orthorhombic Ru2IrAg (Pmm2), (001) biaxial strain, ε = +0.5% | GGA-PBEsol | cell length a 2.726 angstrom | b-axis length 17.80 angstrom | unit-cell edge length c 4.747 angstrom | ρ 14.48 g/cm^3 | mean NN distance 2.639 angstrom | smallest first-neighbour distance of ruthenium 2.585 angstrom
trigonal Ti3VS5Se3 (P3m1) | PBE+D3(BJ) | formation energy -1.09 eV/atom